First-principles data

r2SCAN meta-GGA predicts that Tc$_2$ZnSi$_3$ in P4mm, No. 99 has an incompressibility of 213 GPa.
r2SCAN meta-GGA predicts that Mo$_3$Ag$_2$Si$_5$ in P4mm, No. 99 has a formation energy of -0.32 eV per atom.
GGA-PBEsol predicts that Co$_2$PdS$_4$ in R3m, No. 160 has an incompressibility of 141 GPa.
r2SCAN+rVV10 gives NiGaTe2 in P3m1 a magnetic moment of 0.00 μ_B/atom.
r2SCAN+U gives FePdF5 in C2/c an elastic shear modulus of 33 GPa and a Young's modulus of 81 GPa.
r2SCAN+rVV10 predicts that RhZn$_3$As$_3$ in P2$_1$, No. 4 has a ρ$_{calc}$ of 6.66 g/cm^3, an energy relative to the most stable decomposition products of 112 meV atom⁻¹, a cohesive energy of 3.10 eV per atom and a density of states at the Fermi level of 0.13 per eV per atom.
r2SCAN+rVV10 predicts that Ni$_4$V$_4$SbTe$_7$ in Pm, No. 6 has a magnetic moment of 0.00 μ_B/atom.
r2SCAN meta-GGA gives Ti$_2$Al$_4$C$_5$ in R$\bar{3}$m, No. 166 an incompressibility of 200 GPa.